First-principles data

rhombohedral Al3InN4 in R3m, rhombohedral by DFT (r2SCAN) => calculated electronic band gap 1.74 eV
CoSbF6 in R-3 by r²SCAN+U+rVV10 => calculated electronic band gap 3.80 eV
WMo2N in Pmma by DFT (r2SCAN) => calculated electronic band gap 0.00 eV
hexagonal TiGaSc2O5 in P6_3/mmc, hexagonal by r²SCAN+U => calculated electronic band gap 0.00 eV
cubic TiCa3BaAs4 in P-43n, cubic by hybrid DFT (HSE06) => calculated electronic band gap 1.86 eV
rhombohedral Ru2TiCrSrBa2KO12 in R3m, rhombohedral by hybrid DFT (HSE06) => calculated electronic band gap 1.47 eV
orthorhombic Rb4SeS3 in Cmmm, orthorhombic by r²SCAN+rVV10 => calculated electronic band gap 1.62 eV
triclinic ThLaCaB3N6 in P-1, triclinic by hybrid DFT (HSE06) => calculated electronic band gap 3.45 eV
triclinic Ta2ZrO7 in P-1, triclinic by r²SCAN+rVV10 => calculated electronic band gap 3.31 eV
monoclinic TiCuSbS4 in C2/m, monoclinic by r²SCAN+rVV10 => calculated electronic band gap 0.00 eV
hexagonal TcFe10NiBaO19 in P6_3mc, hexagonal by hybrid DFT (HSE06) => calculated electronic band gap 2.29 eV
tetragonal BeMgTe2 in I-42d, tetragonal by hybrid DFT (HSE06) => calculated electronic band gap 2.85 eV
rhombohedral TiK2Rb2SiF12 in R-3m, rhombohedral by GW (G0W0@r²SCAN) => calculated electronic band gap 9.99 eV
monoclinic SrMnC2O6 in P2_1, monoclinic by r²SCAN+U => calculated electronic band gap 3.87 eV
triclinic sodium tetratungstate in P-1, triclinic by G0W0 with spin-orbit coupling => calculated electronic band gap 4.47 eV
tetragonal GaMn2Si in P4mm, tetragonal by DFT (r2SCAN) => calculated electronic band gap 0.00 eV
orthorhombic PdBaO2 in Cmcm, orthorhombic by hybrid DFT (HSE06) => calculated electronic band gap 1.94 eV
trigonal In2N in P3m1, trigonal by DFT (r2SCAN) => calculated electronic band gap 0.00 eV
Ra2ThMoO6 in Fm-3m by hybrid DFT (HSE06) => calculated electronic band gap 1.20 eV
tetragonal Fe6Mn2Zr in I4_1/amd, tetragonal by DFT (r2SCAN) => calculated electronic band gap 0.00 eV
Ni3O4 in Cmmm by DFT (r2SCAN) => calculated electronic band gap 0.65 eV
cubic TcZn6O8 in Fm-3m, cubic by DFT (r2SCAN) => calculated electronic band gap 1.26 eV
triclinic Al2TeS5 in P-1, triclinic by r²SCAN+rVV10 => calculated electronic band gap 0.18 eV
tetragonal CoZn2F6 in P4_2/mnm, tetragonal by r²SCAN+U => calculated electronic band gap 3.58 eV